Calculated properties

[HSE06 hybrid DFT] Mg-Pt-Au-Ga compound Mg3Pt2AuGa3 [P-62m]: computed electronic band gap = 0.00 eV
[DD-r2SCANH] MgZn3Se3Te [Amm2], (001) biaxial strain, ε∥ = +3%, ε⊥ = 0: computed electronic band gap = 2.46 eV
[HSE06 hybrid DFT] strontium zirconium antimonide (SrZrSb) [I4/mmm]: computed electronic band gap = 0.00 eV
[HSE06 hybrid DFT] Rb2Cu2SeTe [P-6m2]: computed electronic band gap = 0.78 eV
[rVV10] CoFBr [P21/m]: computed electronic band gap = 0.22 eV
[WC] rubidium potassium selenide (Rb3KSe2) [P-4m2], at the lattice parameters of Rb3KS2: computed electronic band gap = 2.02 eV
[mTASK] Cd5Hg2S6Se [Imm2]: computed electronic band gap = 1.52 eV
[optB86b-vdW] rubidium potassium silver arsenide (RbKAgAs) [P21/m]: computed electronic band gap = 1.23 eV
[HSE06 hybrid DFT] ZrFeRhGa [F-43m], +0.75% biaxial strain in the (001) plane (remark: doubtful): computed electronic band gap = 0.79 eV
[HISS] Co-Au-Cu compound CoAuCu [P3m1], (11-20)-plane biaxial strain: +2%: computed electronic band gap = 0.00 eV
[DFT (PBEsol)] MnAl4 [Im-3m], on the lattice of MnGa4: computed electronic band gap = 0.00 eV
[DFT (PBEsol)] barium hafnium oxide (Ba4Hf3O10) [I4/mmm], under an applied pressure of 2 GPa: computed electronic band gap = 3.58 eV
[WC] ScCu4In [F-43m], +0.8% uniaxial strain along [001]: computed electronic band gap = 0.00 eV
[HISS+SOC] Ti-Pd-Cu compound TiPdCu [I4mm]: computed electronic band gap = 0.00 eV
[HISS] YCo2SiAs [I4mm]: computed electronic band gap = 0.00 eV
[HSE06 hybrid DFT] IrRhIn2 [P4/mmm]: computed electronic band gap = 0.00 eV
[HSE06+D3] C3IN [P21/m], at the lattice parameters of C3BrN: computed electronic band gap = 4.05 eV
[PBEsol+DMFT] Ru2Ag [P-6m2]: computed electronic band gap = 0.00 eV
[r2SCAN+rVV10] Sc6Al2CN [Fm-3m], +2.4% uniaxial strain along [111], other dimensions held: computed electronic band gap = 0.00 eV
[HSE06 hybrid DFT] Al2B2P3As [P3m1], +3% [0001]/[11-20] shear strain: computed electronic band gap = 0.65 eV
[HSE06 hybrid DFT] ZnHgC4N4Se3S [P1]: computed electronic band gap = 3.38 eV
[HSE06 hybrid DFT] Li2Al2S3Se [C2]: computed electronic band gap = 4.36 eV
[DFT (PBEsol)] Pb2GeSn [P3m1], (0001)-plane biaxial strain: -0.8%: computed electronic band gap = 0.00 eV
[HSE06 hybrid DFT] lanthanum indium selenide (LaInSe2) [Pmn21]: computed electronic band gap = 1.67 eV
[HSE06 hybrid DFT] titanium indium oxide (Ti6In2O) [P-3m1]: computed electronic band gap = 0.00 eV
[rSCAN] TaCu2Al [P4mm]: computed electronic band gap = 0.00 eV
[HSE06 hybrid DFT] silver zinc bromide (Ag2ZnBr4) [I-4], at the lattice parameters of Ag2ZnCl4: computed electronic band gap = 3.31 eV
[ωB97X] magnesium zinc oxide (Mg2ZnO3) [P4/nmm], +1.5% uniaxial deformation along [100]: computed electronic band gap = 9.17 eV
[HSE06 hybrid DFT] Ca2ScNbO6 [Fm-3m]: computed electronic band gap = 4.29 eV
[DFT-LDA] W2MoSi2C5 [P3m1]: computed electronic band gap = 0.00 eV
[LC-ωPBE] Cd3ZnSe3Te [Pm], -2.4% biaxial strain in the (010) plane: computed electronic band gap = 6.23 eV
[DFT (PBEsol)] MgCd2ZnO4 [R3m] (remark: doubtful: the gap is so narrow that the bands may be crossed or inverted): computed electronic band gap = 0.14 eV